First-principles data

Q: What does PBEsol give for the band of the Si-O stretch of OH bonded to Si (mixed with the bend of OH bonded to Si; motion of the slab's own bonds; 6 modes per cell) at the reacting site before the step O-H* + SiMe3(NEt2) → O-SiMe2(NEt2)* + CH4 on hydroxylated α-cristobalite SiO2(101) (single silanols, 4.9 OH/nm²) (cell area 1.6 nm²) (remark: not checked against measurements)?
A: The infrared intensity (per cell, field normal to the surface) is 380 km/mol.